compound; space group; theory; shear modulus μ [GPa]; Young's modulus E [GPa]
InK5Se4; P21/c; r²SCAN+rVV10; 6; 16